DD-r²SCANH with spin-orbit coupling gives cesium hexafluorozirconate (Cs2ZrF6) (space group P-3m1) a lowest direct band-to-band transition energy minus band gap in DD-r2SCANH of 0.00 eV.